Relaxed structures from a DFT study of the reaction Ni(iPr-amd)2* → Ni(iPr-amd)* + iPr-amd* on Al/Ni-terminated NiAl(110) precovered with 8.5 H per nm²

They can include metastable forms and reference structures, such as a clean host or a free molecule. Learned potentials proposed many of the starting structures, and made any amorphous part.

A slab (Al56H14Ni56), relaxed in rev-vdW-DF2 with the first 56 atoms held:
126
Lattice="14.112 0 0 -4.704 11.6418 0 0 0 25" pbc="T T F"
Ni 0 0 6
Ni 7.056 0 6
Al 4.704 0.832 6
Al 11.76 0.832 6
Ni 2.352 1.663 6
Ni 9.408 1.663 6
Al 0 2.495 6
Al 7.056 2.495 6
Ni 4.704 3.326 6
Ni 11.76 3.326 6
Al 2.352 4.158 6
Al 9.408 4.158 6
Ni 0 4.989 6
Ni 7.056 4.989 6
Al -2.352 5.821 6
Al 4.704 5.821 6
Ni 2.352 6.652 6
Ni 9.408 6.652 6
Al 0 7.484 6
Al 7.056 7.484 6
Ni -2.352 8.316 6
Ni 4.704 8.316 6
Al 2.352 9.147 6
Al 9.408 9.147 6
Ni 0 9.979 6
Ni 7.056 9.979 6
Al -2.352 10.81 6
Al 4.704 10.81 6
Ni 3.528 0 8.037
Ni 10.584 0 8.037
Al 1.176 0.832 8.037
Al 8.232 0.832 8.037
Ni 5.88 1.663 8.037
Ni 12.936 1.663 8.037
Al 3.528 2.495 8.037
Al 10.584 2.495 8.037
Ni 1.176 3.326 8.037
Ni 8.232 3.326 8.037
Al -1.176 4.158 8.037
Al 5.88 4.158 8.037
Ni 3.528 4.989 8.037
Ni 10.584 4.989 8.037
Al 1.176 5.821 8.037
Al 8.232 5.821 8.037
Ni -1.176 6.652 8.037
Ni 5.88 6.652 8.037
Al 3.528 7.484 8.037
Al 10.584 7.484 8.037
Ni 1.176 8.316 8.037
Ni 8.232 8.316 8.037
Al -1.176 9.147 8.037
Al 5.88 9.147 8.037
Ni -3.528 9.979 8.037
Ni 3.528 9.979 8.037
Al 1.176 10.81 8.037
Al 8.232 10.81 8.037
Al 9.399 4.159 10.049
Al -2.351 5.817 10.05
Al 4.701 5.82 10.049
Al 0.005 7.484 10.049
Al 7.062 7.483 10.049
Al 4.704 0.831 10.054
Al 11.76 0.828 10.054
Ni 2.345 1.664 10.105
Ni 9.404 1.671 10.106
Al -0.01 2.495 10.053
Al 7.047 2.495 10.053
Ni 4.689 3.334 10.101
Ni 11.741 3.327 10.102
Al 2.343 4.156 10.05
Ni -0.002 4.995 10.107
Ni 7.048 4.994 10.108
Ni 2.353 6.649 10.114
Ni 9.41 6.652 10.107
Ni -2.342 8.312 10.106
Ni 4.717 8.308 10.106
Al 2.36 9.148 10.052
Al 9.415 9.148 10.052
Ni 0.011 9.973 10.107
Ni 7.065 9.97 10.1
Al -2.343 10.807 10.052
Al 4.71 10.811 10.054
Ni -4.695 11.638 10.103
Ni 2.356 11.639 10.102
Ni 3.525 0.006 12.114
Ni 10.59 0.002 12.113
Al 1.17 0.829 12.123
Al 8.228 0.831 12.126
Ni 5.878 1.654 12.112
Ni 12.927 1.658 12.11
Al 3.518 2.498 12.116
Al 10.573 2.498 12.13
Ni 1.166 3.328 12.115
Ni 8.227 3.324 12.114
Al -1.193 4.155 12.11
Al 5.862 4.157 12.11
Ni 3.521 4.984 12.121
Ni 10.574 4.988 12.117
Al 1.163 5.813 12.109
Al 8.223 5.817 12.101
Ni -1.175 6.661 12.111
Ni 5.881 6.654 12.116
Al 3.54 7.485 12.102
Al 10.596 7.487 12.1
Ni 1.186 8.31 12.119
Ni 8.242 8.309 12.12
Al -1.153 9.152 12.117
Al 5.903 9.15 12.116
Ni -3.518 9.985 12.117
Ni 3.537 9.98 12.115
Al 1.187 10.808 12.129
Al 8.241 10.802 12.12
H 4.537 1.058 13.025
H 11.591 1.062 13.029
H 0.15 2.271 13.023
H 6.89 2.713 13.018
H 2.164 4.4 13.034
H 9.227 4.398 13.029
H 4.532 6.064 13.031
H 11.592 6.06 13.024
H 0.176 7.236 13.031
H 7.237 7.229 13.032
H 2.534 8.906 13.027
H 9.587 8.911 13.027
H -2.173 10.577 13.029
H 4.88 10.58 13.021
